MnPt₅ intermetallic (Cmmm)
functional: HSEsol
DOS within ~0.2 eV of EF: 0.457 states/eV per atom
spin polarization near the Fermi level: 16.18 %
highest spin moment of any atom: 4.305 μ_B

SrAgCuSi2 (I-4m2)
functional: r²SCAN
DOS within ~0.2 eV of EF: 0.302 states/eV per atom
unscreened plasma energy averaged over polarisation directions: 5.534 eV
free-carrier plasma energy in the ab plane: 5.186 eV
bare c-axis plasma frequency ωp,c: 6.171 eV
direction-averaged resistivity scaling figure of merit (ρ0λ): 13.76 10⁻¹⁶ Ω m²
ρλ figure of merit for basal-plane transport: 15.69 10⁻¹⁶ Ω m²

PdO2F (C2221), on the lattice of NiO2F
functional: TM
DOS within ~0.2 eV of EF: 0.381 states/eV per atom

Ag2Rh5 (I4/mmm), +3% uniaxial strain along [001], other dimensions held
functional: PBEsol
DOS within ~0.2 eV of EF: 1.174 states/eV per atom
strain energy: 10.90 meV per atom
uniaxial stress (+ tensile, − compressive): 7.713 GPa

TiAl2Si (Cmcm), on the lattice of ZrAl2Si
functional: PBEsol
DOS within ~0.2 eV of EF: 0.339 states/eV per atom

sodium indium silicide NaInSi (P4/nmm)
functional: PBEsol
DOS within ~0.2 eV of EF: 0.162 states/eV per atom

SrRh2B2N (I4/mmm), at 5 GPa
functional: LDA
DOS within ~0.2 eV of EF: 0.254 states/eV per atom

W2MoNi (P4/mmm)
functional: LDA
DOS within ~0.2 eV of EF: 0.790 states/eV per atom
avg. Fermi velocity vF: 5.432 10⁵ m/s

iron cobalt germanide FeCo₄Ge₃ (P4/mmm)
functional: HSE06
DOS within ~0.2 eV of EF: 0.193 states/eV per atom
spin polarization near the Fermi level: 39.36 %
highest spin moment of any atom: 3.370 μ_B

ordered W₀.₅Mo₀.₅Ru (Cmmm), constrained to the WMoPt₂ lattice
functional: LDA
DOS within ~0.2 eV of EF: 1.181 states/eV per atom
avg. Fermi velocity vF: 4.547 10⁵ m/s

platinum manganese telluride PtMnTe₄ (P2/m)
functional: LDA
remark: not the ground state
DOS within ~0.2 eV of EF: 0.624 states/eV per atom
spin polarization near the Fermi level: -20.61 %
highest spin moment of any atom: 3.007 μ_B

strontium magnesium oxide Sr₃MgO (Pm3̄m)
functional: HSE06
remark: doubtful
DOS within ~0.2 eV of EF: 0.524 states/eV per atom